At the TPSS level, Ba1 S12 Sr1 [C2] (remark: doubtful: it includes the strain energy of another functional's geometry) shows an energy of mixing from BaS6 and SrS6 in the C2/c structure of -0.291 meV/atom.

According to HSE06, Fe3Co5 [P3m1] has a density of states within about 0.4 eV of the Fermi level of 0.485 states/eV per atom, a spin polarisation near the Fermi level of -53.51 % and a largest spin moment on one atom of 3.137 μB.

According to LDA, a (010) slab of Ag1 In5 [Cmmm] (film thickness 19.6 Å) has a work function of 4.30 eV.

According to PBEsol+U, Ti at the Ba position in Ba2 La1 O6 Ru1 [R-3] (1 in every 8 substituted) (remark: not the ground state) has a net spin moment of the cell of 10 μB and a largest spin moment on one atom of 1.679 μB.

According to PET-MAD-S 1.6+D3(BJ) (machine-learned potential), Mo1 S1 Se3 W1 [Pm] has a volume of 20.1 Å³/atom.

At the DD-PBE0 level, Cd at the Zr position in scheelite ZrGeO4 (1 in every 4 substituted) (remark: doubtful: the k-mesh, or the interpolation on it, may be too coarse) shows a calculated gap between filled and empty levels of 0.587 eV.

According to HSE06, the (11-20) surface of KScSe2 [R-3m] (3.9 Å film) has a calculated band gap of 3.37 eV.

According to PBEsol, neutral interstitial Co in Co1 O6 Se1 Sr1 [P312] (27-atom host supercell) has a density of states within about 0.4 eV of the Fermi level of 0.016 states/eV per atom, a net spin moment of the cell of 0.000 μB and a largest spin moment on one atom of 0.000 μB.

At the r²SCAN level, Ge2 Si1 Sn3 [Pmm2] shows a density of states within about 0.4 eV of the Fermi level of 0.082 states/eV per atom.

According to LDA, neutral H at an interstitial site in Al4 Ta1 Ti1 [Cmcm] (36-atom host supercell) has a density of states within about 0.4 eV of the Fermi level of 0.458 states/eV per atom.

According to r²SCAN, a (010) slab of In2 Te3 Zr1 [C2/m] (film thickness 12.8 Å) has an ionization energy of 4.61 eV.

At the BEEF-vdW level, S substituting for P (next to 3 Nb and 3 Ti) in TiNb3C2P2 [P3m1] (1 in 8) (remark: doubtful: it includes the strain energy of another functional's geometry) shows a substitution energy of -0.45 eV.

According to r²SCAN, a neutral missing Ba atom in Ba1 Cu1 N1 [P4_2/mmc] (24-atom host supercell) has a mean outward shift of the defect site's first shell of neighbours of 0.115 Å and a largest shift of a host atom of 0.129 Å.

At the v2-sregTM level, Co2 Y3 Zn1 [P4/mmm] shows a density of states within about 0.2 eV of the Fermi level of 0.637 states/eV per atom, a spin polarisation near the Fermi level of 2.06 % and a largest spin moment on one atom of 1.030 μB.

According to r2SCAN+rVV10, a neutral Cr vacancy in CrAl2 [Cmcm] (48-atom cell, Cr-rich) has a defect formation energy of 1.18 eV.

At the r2SCAN+rVV10+SOC level, Pd at the Pt position in Ca3 In3 Pt2 [P31m] (1 in every 6 substituted) shows a density of states within about 0.4 eV of the Fermi level of 0.515 states/eV per atom.

At the r²SCAN level, B2 FeSi shows a density of states within about 0.2 eV of the Fermi level of 0.316 states/eV per atom and a mean Fermi velocity of 1.737 10⁵ m/s.

According to r²SCAN, CdHg2Te3 [I-4m2] has a calculated gap between filled and empty levels of 0.000 eV.

According to r²SCAN, a (100) slab of Co2 Mo1 Pt1 [I-4m2] (film thickness 5.5 Å) has a work function of 4.68 eV.

At the HSE06 level, Zn3CdO8 [R-3] shows a calculated band gap of 4.12 eV.

According to r2SCAN+SOC, Mo2 Ta5 [I4/mmm] has a density of states within about 0.2 eV of the Fermi level of 0.995 states/eV per atom.

According to OFR2, neutral Cu at an interstitial site in Ag2 Ge1 Mn1 S4 [I-4] (32-atom supercell, referenced to the pure elements) (remark: doubtful: it includes the strain energy of another functional's geometry) has a defect formation energy of 1.24 eV.

According to PBEsol, a neutral missing Pd atom (next to 8 Pd and 4 Sn) in Cr1 Pd6 Sn1 [P4/mmm] (32-atom supercell, referenced to the pure elements) has a defect formation energy of 1.06 eV.

At the r²SCAN level, a neutral N vacancy (next to 1 Hf and 5 Zr) in Hf2Zr3N5 [I4/mmm] (50-atom cell) shows a mean outward shift of the defect site's first shell of neighbours of 0.028 Å and a largest shift of a host atom of 0.077 Å.